First-principles data

first intermediate in the aqueous oxidation of the Ga-As bond of Ga(OH)2(H2O)-AsH2 (a cluster model of GaAs) by H2O2, 3 further explicit waters, etchant at 1 mol/L, multistep oxidation; at this point: with the bond whole and no new group other than water on the metal after the oxidant has split by B3LYP-D4/C-PCM => Ga–As distance to the leaving group 2.472 Å
second intermediate in the aqueous oxidation of the Ga-As bond of GaCl2(H2O)-AsH2 (a cluster model of GaAs) by Br2, 3 further explicit waters, etchant at 1 mol/L, multistep oxidation; at this point: with the bond whole and no new group other than water on the metal after the oxidant has split by B3LYP-D4/C-PCM => Ga–As distance to the leaving group 2.486 Å
second transition state in the aqueous oxidation of the Ga-As bond of GaCl2(H2O)-AsH2 (a cluster model of GaAs) by H2O2, 3 further explicit waters, etchant at 1 mol/L, multistep oxidation; at this point: Ga-As breaks by B3LYP-D4/C-PCM => Ga–As distance to the leaving group 3.168 Å, magnitude of the imaginary frequency ν‡ 45 cm-1
second transition state in the aqueous oxidation of the Ga-As bond of Ga(OH)2(H2O)-AsH2 (a cluster model of GaAs) by HO2⁻, 3 further explicit waters, etchant at 1 mol/L, multistep oxidation; at this point: Ga-O forms by B3LYP-D4/C-PCM => Ga–As distance to the leaving group 2.545 Å, magnitude of the imaginary frequency ν‡ 84 cm-1, length of the forming Ga–O bond 2.654 Å, angle between the forming bond and the leaving-group bond 178 °